Simulation summary

r2SCAN meta-GGA run on intermetallic Ta6FeAl (Pm-3) finished: log-log slope of magnetic moment versus volume = 2.54, hydrostatic bulk modulus = 187 GPa
r2SCAN meta-GGA run on SrMn2Ge2 (I4/mmm) finished: log-log slope of magnetic moment versus volume = 0.46, hydrostatic bulk modulus = 62.8 GPa
r2SCAN meta-GGA run on La5AgSn3 (P63/mcm) finished: log-log slope of magnetic moment versus volume = 0.14, hydrostatic bulk modulus = 51.3 GPa
r²SCAN+U run on Sr2CoReO6 (strontium cobalt rhenium oxide) (P21/c) finished: log-log slope of magnetic moment versus volume = 0.27, hydrostatic bulk modulus = 148 GPa
r2SCAN meta-GGA run on intermetallic V2MoAl (Ama2) finished: log-log slope of magnetic moment versus volume = 3.25, hydrostatic bulk modulus = 187 GPa
r2SCAN meta-GGA run on Fe8Ge (iron germanide) (I4/mmm) finished: log-log slope of magnetic moment versus volume = 0.70, hydrostatic bulk modulus = 150 GPa
r²SCAN+rVV10 run on La10Ga5Cl4 (I4/mcm) finished: log-log slope of magnetic moment versus volume = 5.48, hydrostatic bulk modulus = 48.3 GPa
r2SCAN meta-GGA run on YbMn2As2 (ytterbium manganese arsenide) (P-3m1) finished: log-log slope of magnetic moment versus volume = 0.34, hydrostatic bulk modulus = 61.5 GPa
r2SCAN meta-GGA run on C4 Mn16 Si1 (C2/m) finished: log-log slope of magnetic moment versus volume = 1.23, hydrostatic bulk modulus = 108 GPa
r2SCAN meta-GGA run on FeHC5O4 (C2/m) finished: log-log slope of magnetic moment versus volume = -0.38, hydrostatic bulk modulus = 44.7 GPa
r2SCAN meta-GGA run on Tl2Ba2CuO6 (thallium barium copper oxide) (Cmce) finished: log-log slope of magnetic moment versus volume = 1.99, hydrostatic bulk modulus = 77.5 GPa
r²SCAN+U run on Na6MnCl8 (Fm-3m) finished: log-log slope of magnetic moment versus volume = 0.00, hydrostatic bulk modulus = 23.7 GPa